DFT results

We ran HSE06 on an Ag atom occupying a Si lattice site in alpha-quartz silicon dioxide (charge 0, spin 1/2, about C2 symmetry, nucleus: O with 1 Si at 1.61 Å and 1 Ag at 1.89 Å, 2.83 Å from the atom with the most spin, mean of 2 alike) (remark: HSE06, which gave the structure, may spread the hole too far) and found that its principal ¹⁷O hyperfine value (smallest in size) is 6.99 MHz, its principal ¹⁷O hyperfine value (middle in size) is -19.3 MHz, its principal ¹⁷O hyperfine value (largest in size) is -26.6 MHz and its core-polarization part of the isotropic ¹⁷O hyperfine coupling is -5.74 MHz.